Calculated properties

1. β-trisilicon tetranitride, Au_{i}, charge -1, atom: N with 3 Si at 1.72 to 1.77 Å, 4.4 Å from the defect: DFT (r2SCAN) ground-state Bader charge of N -2.30 e, change in N Bader charge relative to the perfect crystal 0.01 e
2. hydroxylated (-111) face of monoclinic-phase HfO2 bearing 2.3 terminal and 2.3 bridging OH groups per square nanometer, N atom (in C10H31N5Ta; bonded to H, 2 C and Ta; donating an H bond to O) of reacted Ta(NMe2)5 (turned into C10H31N5Ta (with H from the slab, on Hf and O)), coverage 0.76 per nm²: r²SCAN on r²SCAN+rVV10 geometries (remark: other products may be lower) ground-state Bader charge of N -1.19 e, final-state Bader charge of N, including the core-hole charge -1.20 e, Bader electron gain ΔN of the adsorbate in response to core ionization (overestimates the transferred charge) 0.09
3. pristine α-Al2O3(0001), N atom (bonded to 2 H and N, and to Al of the surface) of intact adsorbed N2H4, coverage 0.73 per nm²: r²SCAN on r²SCAN+rVV10 geometries ground-state Bader charge of N -0.98 e, final-state Bader charge of N, including the core-hole charge -1.03 e, Bader electron gain ΔN of the adsorbate in response to core ionization (overestimates the transferred charge) 0.12
4. sinoite (disilicon dinitride oxide), V_{Si}, charge 0: DFT (r2SCAN) (remark: the vacancy's electrons may be shared out unevenly) Bader charge on a single N atom at 2.7 Å from the defect centre -2.28 e, Bader charge on a single O atom at 2.7 Å from the defect centre -1.64 e, Bader charge on a single Si atom at 2.8 Å from the defect centre 3.11 e, Bader charge on a single N atom at 2.8 Å from the defect centre -2.29 e, Bader charge on a single Si atom at 2.9 Å from the defect centre 3.11 e, Bader charge on a single O atom at 3.0 Å from the defect centre -1.64 e